Formula & Symmetry & Method & Formation energy [eV/atom] \\
\hline
K3Au3As2 & R-3m, #166 & r²SCAN & -0.6 \\